Calculated properties

Task: estimate the ωB97X-D3(BJ) result for gaseous GeH3(OiPr)⁻ (doublet, anion of: isopropoxygermane) (remark: the ion is at best metastable).
Answer: highest spin population (Hirshfeld) on one monatomic H ligand of the Ge center 0.17 and Hirshfeld fragment spin of the propan-2-olato ligand 0.22

Task: estimate the ωB97X-D3(BJ) result for gaseous GeH3(OMe)⁻ (doublet, anion of: methoxygermane) (remark: the ion is at best metastable).
Answer: highest spin population (Hirshfeld) on one monatomic H ligand of the Ge center 0.17 and Hirshfeld spin population of the methoxide ligand 0.21